Computed values

compound  symmetry  method  result
Sr2Pt7In12  P-6  r2SCAN  rigidity modulus 30 GPa; Young's modulus E 80 GPa
Co5HfSc4  P4/mmm  r2SCAN  cell volume per atom 15.6 Å3/atom